Computed values

Formula; Space group; Theory; Remark; Result
CuAu2F8; #2; r2SCAN+rVV10; -; "minimum copper–fluorine bond distance d_min 1.87 Å; minimum gold–fluorine bond distance d_min 1.91 Å"
Fr2FeSe2; #72; r2SCAN+rVV10 shifted to the HSE06 gap; -; "index of refraction for a-polarized light (589 nm) 2.12; index of refraction for b-polarized light (589 nm) 2.12; n (E ∥ c, λ = 589 nm) 2.84"
Ba2MoO5; Pna21; r²SCAN; -; bulk modulus B0 68 GPa
AuSb5; #12; r2SCAN+rVV10; metallic, and in good metals electrons carry most of the heat; "Pugh's ratio B/G 2.47; longitudinal speed of sound 3.51 km/s; transverse sound velocity 1.80 km/s; mean sound speed 2.01 km/s; TD 200 K; minimum phonon thermal conductivity 0.44 W/(m K)"
NaLiZnP2O7; #20; r²SCAN; -; "magnitude of CQ(Li) 0.093 MHz; Li NQR frequency ν_NQR (highest line) 0.047 MHz; principal EFG component Vzz at the Zn site -0.63 ×10²¹ V/m²; EFG asymmetry (Zn) 0.52; magnitude of CQ(Zn) 1.85 MHz; Zn NQR frequency ν_NQR (highest line) 0.530 MHz"
KNaCdO2; #12; HSE06; -; computed bandgap energy 2.17 eV
Tl(BF4)F; P-1; HSE06; -; computed bandgap energy 4.01 eV
BaCdV2O7; #62; r²SCAN; -; "electron effective mass along b 3.2 mₑ; electron effective mass along [001] 8.1 mₑ; effective electron mass in the a direction 33 mₑ"
LaCo2As2; #129; r²SCAN; -; "absorption cross section per unit volume of a small sphere in water from 400 to 700 nm 15 μm²/μm³; absorption cross section per unit volume of a small sphere in water from 700 to 1350 nm 7.7 μm²/μm³"
Ga5P3Te3; #25; r2SCAN+rVV10; -; "absorption cross section per unit volume of a small sphere in water from 400 to 700 nm 4.1 μm²/μm³; absorption cross section per unit volume of a small sphere in water from 700 to 1350 nm 0.43 μm²/μm³"
Ba2Mn2NpN6; #166; r²SCAN; -; computed band gap including spin-orbit coupling 0.00 eV
Co2NbSn; #225; r²SCAN; -; DOS at the Fermi level 0.35 per eV per atom
BaPtH4; Immm; r²SCAN; -; "minimum platinum–hydrogen bond distance d_min 1.64 Å; minimum barium–hydrogen bond distance d_min 2.83 Å"
VNi9Al2; #123; r²SCAN; -; "occupation n_3d per V atom 3.9; centre of gravity of the occupied V 3d states with respect to the Fermi energy -2.87 eV; occupation n_3d per Ni atom 8.9; centre of gravity of the occupied Ni 3d states with respect to the Fermi energy -2.13 eV; occupation n_3p per Al atom 2.4; centre of gravity of the occupied Al 3p states with respect to the Fermi energy -4.36 eV"
La8O8Te3Se; #123; r²SCAN; -; "minimum lanthanum–oxygen bond distance d_min 2.38 Å; minimum lanthanum–selenium bond distance d_min 3.50 Å; minimum lanthanum–tellurium bond distance d_min 3.58 Å"
C8H16Cl2O2Pt; #15; r2SCAN+rVV10; -; "magnitude of CQ(Cl) 30.3 MHz; Cl NQR frequency ν_NQR (highest line) 15.1 MHz"
Y10Ge3As3; #189; r²SCAN; -; "avg. Bader charge (Y) 1.40 e; avg. Bader charge (Ge) -2.29 e; avg. Bader charge (As) -2.09 e"
La2Ni6Al; #164; r²SCAN; -; "wavelength of the dip in reflectivity 410 nm; R at the reflectance dip 47 %"
Ag2ZnGa2; #36; r²SCAN; -; ρλ figure of merit along the worst transport axis 17.4 ×10⁻¹⁶ Ω m²
Sc3HfCo4; #47; r²SCAN; -; bulk modulus B0 115 GPa
NiRhPtZn; #119; r²SCAN; -; "avg. Bader charge (Ni) 0.35 e; avg. Bader charge (Rh) -0.23 e; avg. Bader charge (Pt) -0.70 e; avg. Bader charge (Zn) 0.57 e"
LaAg(IO3)4; #9; r2SCAN+rVV10; -; "energy above the convex hull 7 meV per atom; E_coh 3.55 eV atom⁻¹; density ρ 5.50 g/cm³; formation energy E_f calculated with spin–orbit coupling (SOC) -0.899 eV atom⁻¹"
La2Ni3RuSn4; #115; r²SCAN; -; "occupation n_4d per Ru atom 7.5; centre of gravity of the occupied Ru 4d states with respect to the Fermi energy -2.01 eV; occupation n_5s per Sn atom 1.4; centre of gravity of the occupied Sn 5s states with respect to the Fermi energy -7.78 eV; occupation n_5p per Sn atom 2.8; centre of gravity of the occupied Sn 5p states with respect to the Fermi energy -2.97 eV"
RaYF5; #15; r2SCAN shifted to the HSE06 gap; -; "long-wavelength index of refraction 1.55; high-frequency dielectric constant 2.41; refractive index at 589 nm 1.56; optical anisotropy Δn in the long-wavelength limit 0.014; birefringence Δn at 589 nm 0.015; νd 98"